{"compound": "hexagonal MoN3NbZr", "space_group": "#182", "method": "PBEsol", "incompressibility [GPa]": 314}
{"compound": "rhombohedral Br2CsI", "space_group": "#166", "method": "RPA@r2SCAN", "heat of formation [eV per atom]": -1.28}
{"compound": "orthorhombic AlNbO4", "space_group": "#65", "system": "under uniaxial strain of -3% in the [100] direction", "method": "SCAN+rVV10", "calculated lowest direct band-gap energy E_dir [eV]": 1.958}
{"compound": "trigonal Ge2In2S5", "space_group": "#164", "method": "r2SCAN+rVV10", "density of states within about 0.2 eV of the Fermi energy [states/eV per atom]": 0.176}
{"compound": "monoclinic AgMgO6Se2", "space_group": "#12", "system": "under uniaxial strain of +2.4% in the [100] direction", "method": "PBEsol", "density of states within about 0.2 eV of the Fermi energy [states/eV per atom]": 0.228, "energy relative to the unstrained structure [meV per atom]": 0.644, "applied uniaxial stress (σ > 0 for tension) [GPa]": 0.608}
{"compound": "monoclinic Li2Na2O4Ti", "space_group": "#12", "method": "r2SCAN", "remark": "doubtful", "reciprocal of the direction-averaged inverse hole effective mass [m₀]": 1.329}
{"compound": "cubic Mn4OsTa", "space_group": "#216", "method": "PET-OMat-S (machine-learned potential)", "polycrystalline longitudinal sound velocity [km s⁻¹]": 5.485, "polycrystalline transverse sound velocity [km s⁻¹]": 2.757, "Θ_D (elastic) [K]": 397.8}
{"compound": "trigonal Cd3MgTe4", "space_group": "#156", "method": "RS-DDH", "calculated E_gap [eV]": 1.91}